Simulation summary

crystal & symmetry & system & method & remark & IP [eV] \\
\hline
trigonal In$_2$Ga$_2$P$_3$As & No. 156 & (11-20) surface plane, film 4.0 angstroms in thickness & HISS & - & 6.32 \\
SrH4N2 & I41/amd & (001) surface, 10.9 Å film & PBEsol & - & 3.84 \\
orthorhombic SrO$_2$ & No. 71 & (010) surface plane, film 10.9 angstroms in thickness & TASK & - & 3.45 \\
WTiO4 & P21 & (001) surface, 15.2 Å film & HISS+SOC & - & 6.33 \\
Sn2HfF8 & - & Ga substituting for Sn in a sheet, 1 in 8 & HSE06 & doubtful & 5.71 \\
MgSb2F8 & - & sheet & PBEsol & - & 6.91 \\
orthorhombic GaB$_2$P$_3$ & No. 44 & (100) surface plane, film 10.1 angstroms in thickness & PBEsol & - & 5.43 \\
monoclinic Mg$_2$TaN$_3$ & No. 15 & (110) surface plane, film 9.9 angstroms in thickness & BLYP & - & 4.16 \\
trigonal MoZnInF$_6$ & No. 149 & (11-20) surface plane, film 5.5 angstroms in thickness & PBEsol & - & 4.78 \\
orthorhombic LuBiO$_3$ & No. 62 & (100) surface plane, film 6.1 angstroms in thickness & HISS+SOC & - & 6.41 \\
tetragonal BaAlSiF & No. 129 & (100) surface plane, film 12.6 angstroms in thickness & r²SCAN & - & 3.23 \\
monoclinic Hg$_3$Zn$_2$Te$_5$ & No. 5 & (100) surface plane, film 5.0 angstroms in thickness & HSE06 & - & 5.54 \\
monoclinic In$_3$Se$_2$S$_2$ & No. 12 & (010) surface plane, film 7.7 angstroms in thickness & HSE06 & - & 6.36 \\
orthorhombic Al$_5$P$_2$Sb$_3$ & No. 44 & (100) surface plane, film 8.3 angstroms in thickness & vdW-DF3-opt2 & - & 5.35 \\
monoclinic LaTiO$_3$ & No. 12 & (001) surface plane, film 11.7 angstroms in thickness & HSE06 & - & 2.72 \\
monoclinic AgInSTe & No. 9 & (010) surface plane, film 13.0 angstroms in thickness & MS1 & - & 5.55 \\